{"formula": "wurtzite GaN alloyed with Ca and Zr at 16.7% and 16.7% of the cation sites, respectively", "case": "(0001) film at 0% biaxial strain, one quasi-random Ga32Ca8Zr8N48 cell", "xc": "r²SCAN+rVV10", "effective coordination number of Ga": 3.9, "mean bond length of Ga [Å]": 1.963, "effective coordination number of Ca": 4.0, "mean bond length of Ca [Å]": 2.289, "effective coordination number of Zr": 4.0, "mean bond length of Zr [Å]": 2.069}
{"formula": "wurtzite GaN with Zn on 25% of the cation sites and Sn on 25% of the cation sites", "case": "stress-free, one quasi-random Ga24Zn12Sn12N48 cell", "xc": "r²SCAN+rVV10", "effective coordination number of Ga": 3.9, "mean bond length of Ga [Å]": 1.954, "effective coordination number of Zn": 3.9, "mean bond length of Zn [Å]": 2.029, "effective coordination number of Sn": 3.9, "mean bond length of Sn [Å]": 2.057}
{"formula": "Be/Si co-doped rocksalt GaN with 12.5% Be and 12.5% Si on the cation sites", "case": "stress-free, one quasi-random Ga36Be6Si6N48 cell", "xc": "r²SCAN+rVV10", "effective coordination number of Ga": 5.7, "mean bond length of Ga [Å]": 2.081, "effective coordination number of Si": 5.7, "mean bond length of Si [Å]": 1.922, "effective coordination number of Be": 3.0, "mean bond length of Be [Å]": 1.722}